DFT results

HCHO* → HCO* + H* on the Sc/Si-terminated ScSi(010) surface (lattice constants c < a < b) / optB88-vdW//rev-vdW-DF2 (remark: not checked against measurements; the program warned about an electronic state) / reaction energy (each species adsorbed separately) 0.07 eV
loss of one H atom from adsorbed CH2CHCO to the Rh(111) surface, leaving CH2CCO* and H* / optB88-vdW//rev-vdW-DF2 (remark: the same calculation in rev-vdW-DF2 missed its lab check) / activation barrier from the adsorbed reactant 0.89 eV
amorphous InGaZnO4 generated with a cooling rate of 270 K/ps, In atom (bonded to 6 O; 3.77 Å from the defect) at interstitial H (charge -1; as H on metal; nearest metals Zn at 1.6 Å, Ga at 2.4 Å, Ga at 2.6 Å, Zn at 3.3 Å and Zn at 3.4 Å) / HSE06 on r2SCAN geometries (remark: such values missed their lab check, which had only other elements; a learned potential made the glass; usually not the lowest form at this charge; includes a lasting rearrangement of the glass) / quadrupole coupling C_Q of ¹¹⁵In 180 MHz
PtAl (space group No. 198), off-center C_Al / LAK + defect scattering theory (remark: not checked against measurements; only the initial slope, as a whole at.% may add far less; spin-orbit coupling would change it) / residual resistivity in the dilute limit 51.6 μΩ cm per at.%
amorphous InGaO_x (In/Ga = 1/5), Ga atom (bonded to 5 O at 1.85 to 2.08 Å), pristine, quenched model 2 / LAK on r2SCAN geometries (remark: such values missed their lab check; a learned potential made the glass) / quadrupole coupling C_Q of ⁷¹Ga -12.6 MHz
Ge(100)(2×1)-Cl, one Cl atop each dimer atom, etch step (*Ge)GeCl3 → *GeCl + GeCl2(g) (GeCl2 leaving; once the site has reacted with 2 Cl2), cell area 1.28 nm² / HSE06-D3(BJ)//r2SCAN+rVV10 (remark: r2SCAN+rVV10 missed its lab check on desorption; includes the strain of a crowded layer) / reaction energy (to the separated products) 0.36 eV / desorption energy of the gaseous product 0.44 eV
freestanding Hf0.5Zr0.5O2 membrane with (011) faces and 3 cation layers, derived from the centrosymmetric Pbcn polymorph, indexed with a = 4.9 Å, b = 5.7 Å, c = 5.2 Å, alternating Hf/Zr layers, no adsorbates / PBEsol on r2SCAN+rVV10 geometries (remark: not checked against measurements; it may have no barrier to the lower form; only metastable) / surface energy (mean of both faces) 1.7 J/m² / energy relative to the bulk monoclinic (P21/c) phase 1512.4 meV per cation / magnitude of the difference between its faces' vacuum levels 0.41 eV
a-Al2O3 with an OH site density of 7.2 sites/nm², MoCl5 adsorbed on a full inhibitor layer of ethanol (bound by EtOH + OH* → C2H5O* + H2O; 5.4 per nm²), cell footprint 1.11 nm², gas pressure set to 10 Pa / transition-state theory on r2SCAN+rVV10 (remark: not checked against measurements; one patch of a glass that a learned potential made; the slab has a lower form; with estimated vibrations) / log10 of the equilibrium fractional coverage by the intact molecule, ignoring reactions (400 °C) -8.4
clean RuAl(110) slab, surface Al atom (bonded to 6 Ru, and to 2 O of the adsorbate; 0.2 Å above the adsorbate-free surface's top heavy atom) beside reacted O2 (split into 2 × O (on Al and Ru)), coverage = 1.00/nm2 / r2SCAN ΔSCF on r2SCAN+rVV10 geometries (remark: its lab check passed, but had no case like this; other products may be lower) / core-level Al 2p3/2 binding-energy shift (relative to the substrate's own line) 0.85 eV / initial-state part of the Al 2p3/2 shift (relative to the substrate's own line) 0.59 eV / final-state (screening) part of the Al 2p3/2 shift (relative to the substrate's own line) 0.26 eV
bare Mo(110), MoOCl4 adsorbed on a full inhibitor layer of aniline (bound by aniline → C6H6N* + ½ H2; 2.6 per nm²), less one molecule per cell,, 1.54 nm² cell / r2SCAN+rVV10 (remark: not checked against measurements) / molecular adsorption energy (negative if bound) -6.16 eV
amorphous In2O3, O atom (bonded to 3 In; 3.78 Å from the defect) at interstitial H (charge +1; as a hydroxyl; nearest metals In at 2.6 Å, In at 2.8 Å, In at 2.9 Å, In at 3.2 Å and In at 3.3 Å) / LAK on r2SCAN geometries (remark: such values missed their lab check; a learned potential made the glass) / quadrupole coupling C_Q of ¹⁷O 4.60 MHz
bare TiN(100), (2,4-dimethylpentadienyl)(ethylcyclopentadienyl)ruthenium adsorbed on a full inhibitor layer of butanethiol (bound by BuSH → C4H9S* + ½ H2; 5.6 per nm²), less one molecule per cell,, 1.78 nm² cell / r2SCAN+rVV10 (remark: not checked against measurements; its electronic state is in doubt; the reference layer relaxed to a lower form) / molecular adsorption energy (negative if bound) -0.59 eV
(0001)-oriented β-Si3N4 with 6.0 NH2 and 6.0 NH surface species per nm², band of the rock of CH3 bonded to Si (the highest in wavenumber of 3 such; 2 modes per cell) at the reacting site after the step N-H* + SiMe3Cl → N-SiMe2Cl* + CH4, simulation cell of 1.5 nm² / rev-vdW-DF2 (remark: such values missed their lab check in r2SCAN+rVV10; the product may have lower forms) / harmonic wavenumber (intensity-weighted mean) 825 cm-1
bare Pt(111) surface, tricarbonyl(trimethylenemethane)ruthenium adsorbed on a full inhibitor layer of ethanol (bound by EtOH → C2H5O* + ½ H2; 4.2 per nm²), less one molecule per cell,, cell footprint 1.67 nm², gas pressure set to 10 Pa / transition-state theory on r2SCAN+rVV10 (remark: not checked against measurements; with estimated vibrations) / log10 of the equilibrium fractional coverage by the intact molecule, ignoring reactions (250 °C) -6.9
isolated slab with 6 metal-atom layers built from bulk P21/c ZrO2 in the (-111) orientation, bare, doped with 1 La for Zr and 1 interstitial H per 44 Å² cell, dopants in the outermost cation layer / one-shot HSE06 on r2SCAN+rVV10 orbitals and geometries (remark: not checked against measurements; the k-mesh can miss a band edge) / ionisation energy (face near the dopants) 6.42 eV / ionisation energy (far face) 7.60 eV / electron affinity (face near the dopants) 1.35 eV / electron affinity (far face) 2.53 eV / theoretical band gap (counting any surface states) 5.1 eV
β-Ga2O3 (space group C2/m), C on O's site next to Hf on Ga's site, charge -1, at a 6-fold site of Ga and a 4-fold site of O, C1 symmetry / PBEsol at r2SCAN's lattice / mean distance from C to 2 Ga neighbours (for the defect's C) 1.888 Å
dissociative electron capture by gaseous CHF2CH2 to form the CHF2⁻ anion and neutral CH2, parent molecule: 2,2-difluoroethyl radical / ωB97M-V//ωB97X-D3(BJ) (remark: not checked against measurements) / thermochemical threshold energy at 0 K 3.66 eV
porous methylated silica glass (SiCOH) containing two CH3 groups per three Si (modeled by Si27C18O45H54), reaction Si-O + HBr → Si-Br + H-O of one molecule with one Si-O bond, with the unreacted molecule next to a single site chosen for low TS energy (bond length 1.64 Å, attacked Si bound to 3 O and 1 C, leaving O bound to 2 Si at 133° to the bond) / r2SCAN+rVV10 (remark: the glass is a bond-switching model) / distance from the attacked Si to the leaving O 1.65 Å / distance from the attacked Si to the molecule's Br 4.32 Å / distance from the molecule's Br to the transferred H 1.45 Å / distance from the leaving O to the transferred H 1.87 Å
NH* + O* → OH* + N* on CoSi2 (111), Si-terminated surface / harmonic transition-state theory on optB88-vdW//rev-vdW-DF2 (remark: the same calculation in rev-vdW-DF2 missed its lab check on barriers) / log10 of the forward rate constant in s⁻¹ (200 °C, per site at unit coverages) 8.1 / log10 of the forward rate constant in s⁻¹ (300 °C, per site at unit coverages) 8.9 / log10 of the forward rate constant in s⁻¹ (400 °C, per site at unit coverages) 9.6
interstitial H near the interface of amorphous Al2O3 on amorphous SiO2, 5.1 Å into the amorphous SiO2 from interface 1, bonded to 1 O at charge +1, bonded to 1 Si at charge -1 / HSE06 (remark: one site in one model; a metastable level; its depth differs with its charge; this method missed its lab check) / transition level above valence band of amorphous SiO2 (0/-1) 2.95 eV / transition level below conduction band of amorphous SiO2 (0/-1) 4.53 eV
the aqueous cleavage of the Si-N bond of Si(OH)3-N(SiH3)2 (a cluster model of silicon nitride) by water (helped by F⁻), 3 further explicit waters, etchant at 1 mol/L, direct path with no adduct / r2SCAN-D4/SMD//B3LYP-D4 (remark: this method missed its lab check; the change with temperature is unreliable; ωB97M-V's Si-N barriers are far below those from measured etch rates) / log10 of the Eyring rate per bond in s⁻¹ (80 °C, 1 mol/L of etchant) -1.5
gallium mononitride (space group No. 186), WZ, [2-1-13] tension, other σij = 0 / r2SCAN / strain energy (at 15% tensile strain) 189.3 meV/atom / strain energy (at 17.5% tensile strain) 247.0 meV/atom / strain energy (at 20% tensile strain) 307.7 meV/atom / strain energy (at 21.2% tensile strain) 338.1 meV/atom / strain energy (at 22.5% tensile strain) 365.1 meV/atom
(2×1)-reconstructed Si(100) carrying one H on every dimer atom and 5.1 adsorbed HCl/nm², reaction HCl(g) → HCl(surface, split or whole), cell area 1.18 nm² / RPBE//r2SCAN+rVV10 (remark: r2SCAN+rVV10 missed its lab check on metals; a rebuilt layer, which a real surface needn't reach) / mean reaction energy (from zero up to this coverage) -0.52 eV / mean reaction energy (from 3.4 per nm² up to this coverage) -0.62 eV
AlN(10-10) surface with each top-layer Al capped by one OH and each top-layer N by one H, band of the antisymmetric Al-N stretch of NH bonded to three Al (mixed with the skeletal bend at NH bonded to three Al; skeletal bend at Al bonded to three N and O; 9 modes per cell), simulation cell of 0.9 nm² / PBEsol / mean length of the stretching bonds 1.893 Å
SiH2OC(CH3)(CHC(CH3)(O))* → SiHOC(CH3)(CHC(CH3)(O))* + H* on the Si-terminated (011) surface of MnP-type RhSi (b < a < c) / harmonic transition-state theory on r2SCAN+rVV10//rev-vdW-DF2 (remark: the same calculation in rev-vdW-DF2 missed its lab check on barriers) / log10 of the forward rate constant in s⁻¹ (200 °C) 11.3 / log10 of the forward rate constant in s⁻¹ (300 °C) 11.7 / log10 of the forward rate constant in s⁻¹ (400 °C) 12.0 / log10 of the backward rate constant in s⁻¹ (300 °C, per site at unit coverages) 10.1
gaseous RuO2(OH)2⁻, doublet, anion of: dihydroxodioxoruthenium / ωB97X-D3(BJ) / zero-point energy 0.916 eV / lowest harmonic wavenumber 131 cm-1 / highest harmonic wavenumber 3891 cm-1
gaseous BH2(SiH3), name: (silyl)borane / binary-encounter-Bethe (BEB) theory on Hartree-Fock orbitals with an ωB97M-V threshold (remark: not checked against measurements) / peak total electron-impact ionization cross section 7.23 Å² / electron energy at the peak of the ionization cross section 62 eV
vacancy-compensated Ga-doped Pca2₁ Hf0.5Zr0.5O2, Ga on 6.25% of cation sites and vacancies on 1.56% of O sites, epitaxially strained to the (111) plane of the polar phase at -1% biaxial strain, in its own lowest-energy orientation, single Hf15Zr15Ga2O63 SQS / PBEsol (remark: not checked against measurements) / energy relative to the polar Pca21 film 0.0 meV per formula unit
atomic C adsorbed on Si-terminated Mo5Si3(110) / rev-vdW-DF2 / shortest bond from adsorbate C to surface Si 1.89 Å / shortest bond from adsorbate C to surface Mo 1.98 Å
gaseous AuMe3(PMe3)⁺, doublet, cation of: trimethyl(trimethylphosphine)gold / ωB97X-D3(BJ) / zero-point energy 6.107 eV
SiH2N(CH3)2 on Ni/Si-terminated NiSi(111) / rev-vdW-DF2 (remark: this method missed its lab check) / formation energy (against CH4(g), NH3(g), SiH4(g) and H2(g)) -0.12 eV
van der Waals heterostructure of monolayer BN on polar monolayer Al2Se3 (α-In2Se3 structure), √7×√7 on √3×√3 cells, rotated by 11°, the polar layer strained to fit, the polar layer's dipole away from BN, which lies on its sixfold side / optB86b-vdW (remark: not checked against measurements) / interlayer binding energy 18.42 meV/Å² / interlayer spacing between the facing atomic planes 3.450 Å / electrostatic potential step (vacuum above minus below) -1.536 V